DFT results

According to r2SCAN, Rb2Si4O9 [#2] has a shear modulus G of 11 GPa and a modulus of elasticity in tension of 27 GPa. Experimentally, Rb2Si4O9 (amorphous) has a shear modulus of 18.2 GPa.

According to r2SCAN, LaTaO4 [Pna21] has a shear modulus G of 70 GPa and a modulus of elasticity in tension of 182 GPa.

According to r2SCAN, GaBe4O4N [#44] has a shear modulus G of 133 GPa and a modulus of elasticity in tension of 329 GPa.

According to r2SCAN+rVV10, TaSnS2 [#194] has a shear modulus G of 33 GPa and a modulus of elasticity in tension of 89 GPa.

According to r2SCAN+rVV10, CuSbSe [#60] has a shear modulus G of 24 GPa and a modulus of elasticity in tension of 63 GPa.

According to r2SCAN+U, Ag2BiNi2V2O12As [#15] has a shear modulus G of 36 GPa and a modulus of elasticity in tension of 97 GPa.

At the r2SCAN level, W2Si3O12 [#15] shows a shear modulus G of 41 GPa and a modulus of elasticity in tension of 91 GPa.

At the r2SCAN level, YRh4Cd [F-43m] shows a shear modulus G of 67 GPa and a modulus of elasticity in tension of 178 GPa.